{"formula": "rhombohedral Li2SeI6", "sg": "R-3", "xc": "LDA", "hole conductivity effective mass (directional harmonic mean) [mₑ]": 0.700}
{"formula": "rhombohedral Ga6In2P7As", "sg": "R3m", "xc": "r2SCAN", "calculated widest gap in the density of states around E_F [eV]": 1.271, "calculated energy separation between the highest filled and lowest empty states [eV]": 1.271}
{"formula": "monoclinic CuPbF4", "sg": "C2/m", "xc": "PBEsol", "lattice parameter along the a axis [angstrom]": 6.035, "unit-cell parameter b [angstrom]": 5.737, "c lattice constant [angstrom]": 5.416, "ρ [g cm⁻³]": 6.324, "⟨d_NN⟩ [angstrom]": 2.001, "lattice angle β of the conventional cell [degrees]": 103.8}
{"formula": "tetragonal Cu2LuSi2(1 0 0)", "sg": "I4/mmm", "case": "d_slab = 5.8 Å", "xc": "r2SCAN", "E_vac − E_F [eV]": 4.40}
{"formula": "HfNbTi2C4", "sg": "P-1", "xc": "HSE12+SOC", "electronic DOS in a window of about ±0.4 eV centered on the Fermi energy [states/eV per atom]": 0.160}
{"formula": "Li2HfBr6", "sg": "P-31m", "case": "sheet, 1 layer", "xc": "r2SCAN+rVV10", "ionization potential (IP) [eV]": 7.64}
{"formula": "orthorhombic Ga2Ag3Au8", "sg": "Cmmm", "case": "neutral native Au interstitial, calculated in a cell of 26 atoms", "xc": "r2SCAN", "electronic DOS in a window of about ±0.4 eV centered on the Fermi energy [states/eV per atom]": 0.293}
{"formula": "monoclinic Sc6SeS5(0 1 0)", "sg": "C2/m", "case": "d_slab = 5.5 Å", "xc": "PBEsol", "calculated band gap [eV]": 0.00}
{"formula": "Sr2CuSi2O7", "sg": "P-421m", "case": "N substituting for O (site 1 of 3), 3.57% N", "xc": "TASK", "calculated energy separation between the highest filled and lowest empty states [eV]": 0.406}
{"formula": "monoclinic Zn2Mg3Sr4", "sg": "C2/m", "xc": "r2SCAN+rVV10", "ΔE_f [eV atom⁻¹]": -0.09}
{"formula": "tetragonal Au4GeO4", "sg": "P4_2/n", "xc": "HSE06", "calculated band gap [eV]": 1.31}
{"formula": "tetragonal AgRh2Si(1 1 0)", "sg": "P4/mmm", "case": "d_slab = 8.1 Å", "xc": "LDA (VWN)", "remark": "doubtful: it includes the strain energy of another functional's geometry", "surface energy [J/m²]": 2.04}
{"formula": "HfTiAsP", "sg": "P63mc", "case": "Te substituting for P, 1 in 8", "xc": "r2SCAN", "electronic DOS in a window of about ±0.4 eV centered on the Fermi energy [states/eV per atom]": 0.370}
{"formula": "ZrNbSi", "sg": "Pnma", "xc": "MS-PBEl", "electronic DOS in a window of about ±0.4 eV centered on the Fermi energy [states/eV per atom]": 0.576}
{"formula": "Ge6TeSeS4", "sg": "Cm", "xc": "PBEsol", "ρ [g cm⁻³]": 5.052, "⟨d_NN⟩ [angstrom]": 2.551, "lattice parameter along the a axis [angstrom]": 6.948, "unit-cell parameter b [angstrom]": 11.55, "c lattice constant [angstrom]": 6.686, "lattice angle β of the conventional cell [degrees]": 109.3}
{"formula": "cubic SnPd2Y(1 1 0)", "sg": "Fm-3m", "case": "d_slab = 4.7 Å", "xc": "r2SCAN", "remark": "doubtful", "electronic DOS in a window of about ±0.2 eV centered on the Fermi energy [states/eV per atom]": 0.536}
{"formula": "tetragonal SnSc6MgN8", "sg": "P-42m", "case": "Bi substituting for Sn, 1 out of 4", "xc": "PBEsol", "substitution energy E_sub [eV]": 2.30}
{"formula": "tetragonal Ga4Mn2Sc(1 0 1)", "sg": "I4/mmm", "case": "d_slab = 11.9 Å", "xc": "r2SCAN", "total magnetic moment per atom [μB per atom]": 0.98}
{"formula": "cubic InZnScY(1 1 0)", "sg": "F-43m", "case": "d_slab = 7.5 Å", "xc": "LDA", "E_vac − E_F [eV]": 4.00}
{"formula": "orthorhombic NiPt2Cs2Se4(1 1 0)", "sg": "Fmmm", "case": "d_slab = 5.7 Å", "xc": "PBEsol", "electron affinity (EA) [eV]": 3.69}
{"formula": "orthorhombic tantalum(V) oxide", "sg": "Cmmm", "case": "H substituting for O (site 3 of 3), with 5% hydrogen", "measured": "undoped Ta2O5 (phase not stated): band gap = 4.2 eV (300 K)", "xc": "HSE06", "remark": "doubtful: the cell isn't fully relaxed", "calculated widest gap in the density of states around E_F [eV]": 3.698, "calculated energy separation between the highest filled and lowest empty states [eV]": 0.000}
{"formula": "titanium(IV) sulfide", "case": "ultrathin sheet", "xc": "LDA", "ionization potential (IP) [eV]": 6.00}
{"formula": "monoclinic Ni6Fe5Cr", "sg": "C2/m", "xc": "PBEsol", "remark": "doubtful", "electronic DOS in a window of about ±0.4 eV centered on the Fermi energy [states/eV per atom]": 0.941, "spin polarisation in the vicinity of the Fermi level [%]": -26.92, "maximum spin magnetic moment on a single atom [Bohr magnetons]": 2.530}
{"formula": "tetragonal SnAu2BaSb", "sg": "I-4m2", "case": "neutral Sb vacancy, 25-atom simulation cell, with respect to the elemental phases", "xc": "vdW-DF3-opt1", "remark": "doubtful: it includes the strain energy of another functional's geometry", "defect formation enthalpy ΔH_f [eV]": 1.15}